Compound  Symmetry  Method  Result
Y2Sc3Sn4  P21/c  r2SCAN  tin 5p occupation number per atom 3.2; barycentre of the filled part of the Sn 5p band referenced to the Fermi energy -2.23 eV
K4La3AcSe8  R-3m  r2SCAN+rVV10  potassium 3p occupation number per atom 6.0; centroid of the occupied K 3p PDOS (E_VBM = 0) -12.73 eV; lanthanum 5d occupation number per atom 1.7; lanthanum 4f occupation number per atom 0.2; centroid of the occupied La 4f PDOS (E_VBM = 0) -0.55 eV; actinium 6d occupation number per atom 1.8
AlIn2Sb3  I-4m2, no. 119  r2SCAN+rVV10  antimony 5p occupation number per atom 3.6; centroid of the occupied Sb 5p PDOS (E_VBM = 0) -2.60 eV
C12H11BrN2O2S  P-1, no. 2  r2SCAN+rVV10  nitrogen 2p occupation number per atom 3.5; centroid of the occupied N 2p PDOS (E_VBM = 0) -6.64 eV; sulfur 3p occupation number per atom 3.6; centroid of the occupied S 3p PDOS (E_VBM = 0) -3.84 eV; bromine 4p occupation number per atom 5.7; centroid of the occupied Br 4p PDOS (E_VBM = 0) -0.81 eV